Simulation summary

coincidence interface of Mo(110) with O-terminated α-quartz SiO2(0001), matched at 17:6 surface cells, rotated by 4.7°, SiO2 strained by -0.9% and -4.3% by r²SCAN (remark: not checked against measurements; an idealized interface; the partner is strained, as a thick film wouldn't be; the partner has distorted; the bare oxygen-rich face may have a lower form; its electronic or magnetic state is unsure) → work of separation for cleavage within the Mo, with its interfacial layer left attached 5.90 J m-2
cubic platinum dialuminide [Fm-3m], chlorine dopant on an aluminum site by PBEsol + defect scattering theory (remark: not checked against measurements; spin-orbit coupling would change it) → residual resistivity per atomic percent in the dilute limit 11.2 μΩ cm per at.%
F2 adsorbed on bare Ir(111), coverage 0.98 per nm², reacted: split into 2 × F (on Ir), 1 F-F bond opened by r2SCAN+rVV10 → Bader net charge of the original adsorbate -1.14 e, change in work function on adsorption (ΔΦ) 0.63 eV
amorphous InGaZnO4 of low density (4.75 g/cm³), O atom (bonded to 1 In, 1 Ga and 1 Zn at 1.81 to 2.09 Å), defect-free, quenched sample 4 by r2SCAN with semicore states (remark: such values missed their lab check; a learned potential made the glass) → electric quadrupole coupling constant C_Q of the O-17 nucleus 3.82 MHz
WO⁺ + H + 2e⁻ channel in electron ionization of gaseous W(O)H by CCSD(T)//ωB97X-D3(BJ) (remark: not checked against measurements; some of this molecule's thresholds have a large triples correction) → thermodynamic threshold energy at 0 K 10.54 eV
β-Si3N4(0001) covered with NH2 (6.0 nm⁻²) and NH (6.0 nm⁻²), band of the N-H stretch of hydrogen-bonded NH bonded to two Si (one mode per cell) at the reacting site after the step N-H* + SiMe3(NMe2) → N-SiMe2(NMe2)* + CH4, 1.5 nm² cell by PBEsol (remark: not checked against measurements; the product may have lower forms; rough, from few k-points) → IR band intensity per simulation cell (sum over both field directions parallel to the surface) 940 km/mol
clean anatase TiO2(101) surface, ordered monolayer of the amine C6H7N (R-NH2 → RNH2*, R = phenyl), 3.45 molecules per nm², 2 per cell by rev-vdW-DF2 (remark: this kind of calculation missed its lab check) → monolayer thickness (top atom of the uncoated surface to top atom of the molecules, excluding H) 4.1 angstrom
hexagonal TaSi2 [No. 180], Ti-on-Ta substitution (Ti(Ta)) by PBEsol + defect scattering theory (remark: not checked against measurements) → Tr(Δρ0)/(3c) (c → 0) 6.17 μΩ cm per at.%
OH-terminated amorphous Al2O3 (7.2 OH nm⁻²), reaction OH* + FC6H4NH2 → C6H5FN* + H2O, 1.11 nm² cell, gas at 10 Pa by transition-state theory on optB88-vdW//r2SCAN+rVV10 (remark: r2SCAN+rVV10 missed its lab check on sticking probabilities; one patch of a glass that a learned potential made; the slab has a lower form) → Arrhenius activation energy referenced to the adsorbed state at 250 °C 1.40 eV, lg(k/s⁻¹) for the reaction starting from the adsorbed state, 250 °C -1.1, base-10 logarithm of the reverse rate coefficient in s⁻¹ at 250 °C 8.4, log10 of the reactive sticking coefficient at 250 °C -6.2
monoclinic ZrO2 [No. 14], Cl-on-O substitution (Cl(O)), charge 0, spin 1/2, on the O site with 3 Zr at a mean 2.09 Å, about C1 symmetry, nucleus: Zr with 7 O at 2.03 to 2.32 Å, 4.02 Å from the atom with the most spin by DD-PBE0 on HSE06 geometries (remark: hardly checked against measurements for such a metal; the orbital term is left out, and may be large; the isotropic part lacks core polarization) → ⁹¹Zr dipolar hyperfine term T (A∥ = a_iso + 2T) 0.84 MHz
otherwise clean GaN(10-10) surface, reaction In(CH3)3(g) + NH2* → NH(In(CH3)2)* + CH4(g) (exchange with a surface group; the two bonds swap partners) at a surface Ga atom, a neighbouring N bears H, 1.32 nm² cell by transition-state theory on r2SCAN+rVV10 (remark: not checked against measurements; a lower path may exist; other bonds change too) → log10 of the rate in s⁻¹ per unoccupied site for gas-phase reactant at 1 Torr crossing the barrier at 700 °C -0.9, log10 of the rate in s⁻¹ per unoccupied site for gas-phase reactant at 1 Torr crossing the barrier at 900 °C -0.8, log10 of the rate in s⁻¹ per unoccupied site for gas-phase reactant at 1 Torr crossing the barrier at 1100 °C -0.8
bixbyite In2O3 [No. 206], In vacancy (V(In)), charge +1, spin 1, on the In site with 6 O at a mean 2.19 Å, about C1 symmetry, nucleus: O with 1 O at 1.31 Å and 1 In at 2.47 Å, 3.66 Å from the atom with the most spin, mean of 2 alike by PBEsol on HSE06 geometries (remark: a lower, rearranged state exists; the state is in doubt; the sign means little, as η is near 1) → ¹⁷O quadrupolar coupling constant CQ -13.4 MHz